Simulation summary

Pb3S2Se in P-3m1 by MACE-MPA-0 (machine-learned potential) => bulk modulus 47 GPa
cubic HfO2 by LDA => bulk modulus 289 GPa; vs expt.: HfO2 (PbCl2 type, Pnma): bulk modulus 340 GPa
Al4P3As in Amm2 by GFN1-xTB (tight binding) => bulk modulus 69 GPa
Sc2GaN3 in P-3m1 by SevenNet-0 (machine-learned potential) => bulk modulus 205 GPa
orthorhombic C7Ge5 in Pmm2, no. 25 by PET-OMAD-S (machine-learned potential) => bulk modulus 182 GPa
tetragonal N2ScY in P4/mmm, no. 123 by LDA => bulk modulus 198 GPa
Mg3CdO4 in P2/m by GGA-PBE => bulk modulus 140 GPa
orthorhombic Al2CoCu2 in Imm2, no. 44 by EAM (force field) (remark: doubtful: it relaxed to a cell whose proportions differ from the given one's by over 8%) => bulk modulus 89 GPa
cubic ScZr3 in Pm-3m, no. 221 by GGA-PBE => bulk modulus 81 GPa
CsCl-type CdLa in Pm-3m, no. 221 by PET-OMat-S (machine-learned potential) => bulk modulus 42 GPa
orthorhombic AsRuSb in Pmn21, no. 31 by GGA-PBE => bulk modulus 132 GPa
rhombohedral InSbSe2Te in R3m, no. 160 by SevenNet-0+D3(BJ) (machine-learned potential) => bulk modulus 42 GPa